Simulation summary

Q: What does PET-OMat-S (machine-learned potential) give for CsRbMnHgF6 (F-43m, no. 216) (remark: doubtful: the cell and its end members may not have kept one structure)?
A: The energy of mixing from Rb2MnHgF6 and Cs2MnHgF6 in the Fm-3m structure is -27.59 meV/atom.